Crystal  Space group  System  Theory  Result
In2GaTe2S  P4mm  at 4 GPa  vdW-DF-C09  cell volume per atom 26.0 Å³ per atom
FeCo7  P4/mmm  -  r²SCAN  total magnetic moment per atom 1.93 μB per atom
KLiTlP  R3m  -  PET-OMAD-S (machine-learned potential)  lowest q = 0 optical phonon frequency ν_opt (minus sign if imaginary) 77.32 cm-1
Zn2HgS2Te  I-4m2  at 3 GPa  LMBJ  theoretical electronic band gap 1.60 eV
Zr10CrW  P-1  -0.8% biaxial strain in the (001) plane  HSE  near-Fermi-level density of states (DOS, window half-width ≈ 0.4 eV) 0.977 states/eV per atom
CaGeSe2  Fd-3m  -  GGA-PBEsol  directionally averaged hole effective mass (harmonic mean) 0.952 mₑ; G_VRH 36.40 GPa; VRH-averaged elastic modulus E 90.45 GPa; c11 145.2 GPa; c12 15.16 GPa
GeCrF6  R-3  -  r²SCAN  total magnetic moment per atom 0.50 μB per atom
C12H24N2S2  P-1  -  PET-OMat-S+D3(BJ) (machine-learned potential)  cell volume per atom 8.9 Å³ per atom